First-principles data

[r²SCAN] Bi₃Pb₂K₄Sb (space group Cm): average distance between Sb and its 2 nearest neighbours = 2.942 Å, average distance between Bi and its 2 nearest neighbours = 3.014 Å